{"compound": "GaLu₂O₆Y", "space_group": "P-6m2", "method": "MACE-MPA-0+D3(BJ) (machine-learned potential)", "wavenumber of the lowest-lying optical phonon at the Brillouin zone centre (negative if imaginary) [cm⁻¹]": -89.99}
{"compound": "MoPb₂", "space_group": "P6₂22", "method": "PET-OMat-S (machine-learned potential)", "wavenumber of the lowest-lying optical phonon at the Brillouin zone centre (negative if imaginary) [cm⁻¹]": 34.36}
{"compound": "Cs₂NbO₆Ta", "space_group": "Pmm2", "method": "DFT-PBEsol", "wavenumber of the lowest-lying optical phonon at the Brillouin zone centre (negative if imaginary) [cm⁻¹]": 62.77, "average high-frequency dielectric constant": 4.136, "polarization-averaged long-wavelength refractive index": 2.034}
{"compound": "ordered Zr₀.₅Hf₀.₅N", "space_group": "P4/mmm", "method": "DFT-PBEsol", "wavenumber of the lowest-lying optical phonon at the Brillouin zone centre (negative if imaginary) [cm⁻¹]": 176.4}
{"compound": "ordered InBr₀.₅I₀.₅", "space_group": "Cm", "method": "PET-OMAD-S (machine-learned potential)", "wavenumber of the lowest-lying optical phonon at the Brillouin zone centre (negative if imaginary) [cm⁻¹]": 21.49}
{"compound": "alpha-BiLi", "system": "pressurized to 4 GPa", "method": "CHGNet 0.3.0 (machine-learned potential)", "remark": "doubtful: it relaxed to a cell whose proportions differ from the given one's by over 8%", "wavenumber of the lowest-lying optical phonon at the Brillouin zone centre (negative if imaginary) [cm⁻¹]": 214.5}
{"compound": "Sn5S4Se", "space_group": "C2/m", "method": "SevenNet-l3i5 (machine-learned potential)", "wavenumber of the lowest-lying optical phonon at the Brillouin zone centre (negative if imaginary) [cm⁻¹]": -69.33}
{"compound": "O₅SbTa", "space_group": "Pm", "system": "+2.4% axial strain in the [010] direction", "method": "DFT-PBE", "wavenumber of the lowest-lying optical phonon at the Brillouin zone centre (negative if imaginary) [cm⁻¹]": -136.1}
{"compound": "InGaSSe", "space_group": "R3m", "system": "-1.6% biaxial strain in the (0001) plane", "method": "PBE+D3(BJ)", "wavenumber of the lowest-lying optical phonon at the Brillouin zone centre (negative if imaginary) [cm⁻¹]": 47.52}
{"compound": "O₆Pb₂SnTi", "space_group": "Pmm2", "method": "MACE-MPA-0 (machine-learned potential)", "wavenumber of the lowest-lying optical phonon at the Brillouin zone centre (negative if imaginary) [cm⁻¹]": -40.97}
{"compound": "ZrGeO4", "space_group": "I-4m2", "method": "PET-OMAD-S (machine-learned potential)", "wavenumber of the lowest-lying optical phonon at the Brillouin zone centre (negative if imaginary) [cm⁻¹]": 151.4}
{"compound": "tetragonal BTO", "system": "-0.8% axial strain in the [001] direction", "method": "DFT-PBE", "wavenumber of the lowest-lying optical phonon at the Brillouin zone centre (negative if imaginary) [cm⁻¹]": -146.2, "average high-frequency dielectric constant": 5.884, "polarization-averaged long-wavelength refractive index": 2.426, "birefringence (ne − no)": -0.214, "experiment": "unstrained BaTiO3 (P4mm): electronic permittivity 5.76 (approximate, square of visible refractive index 2.4), size of the birefringence 0.097 (single crystal, at 450 nm); unstrained BaTiO3 (perovskite, P4mm): refractive index 2.4"}
{"compound": "CdSnZn2O4", "space_group": "C2/m", "method": "SevenNet-l3i5 (machine-learned potential)", "wavenumber of the lowest-lying optical phonon at the Brillouin zone centre (negative if imaginary) [cm⁻¹]": -155.1}
{"compound": "rock salt barium telluride", "system": "+2.4% axial strain in the [001] direction", "method": "DFT-PBEsol", "wavenumber of the lowest-lying optical phonon at the Brillouin zone centre (negative if imaginary) [cm⁻¹]": 77.16, "average high-frequency dielectric constant": 6.221, "polarization-averaged long-wavelength refractive index": 2.494, "experiment": "unstrained BaTe (Fm-3m): refractive index 2.44 (at 589 nm); unstrained BaTe (rock-salt, Fm-3m): electronic permittivity 5.3"}
{"compound": "Ga2TeSe", "space_group": "P-6m2", "system": "at 1 GPa", "method": "PBE+D3(BJ)", "wavenumber of the lowest-lying optical phonon at the Brillouin zone centre (negative if imaginary) [cm⁻¹]": 24.34}
{"compound": "GeN₄Si₂", "space_group": "I-42d", "method": "DFT-PBE", "wavenumber of the lowest-lying optical phonon at the Brillouin zone centre (negative if imaginary) [cm⁻¹]": 200.8, "average high-frequency dielectric constant": 5.081, "polarization-averaged long-wavelength refractive index": 2.254, "birefringence (ne − no)": 0.000}